Calculated properties

| Crystal | Space group | Functional | Remark | Energy of mixing ΔE$_{mix}$ (reference states: InN and AlN, both in space group Fm$\bar{3}$m) [meV/atom] |
|---|---|---|---|---|
| AlIn3N4 | Pm-3m | PBEsol+D3(BJ) | doubtful: it includes the strain energy of another functional's geometry | 181.9 |